DFT results

Calculations on a two-dimensional crystal of SnSSe with hybrid DFT (HSE06) yield a calculated E_g (direct) of 1.673 eV.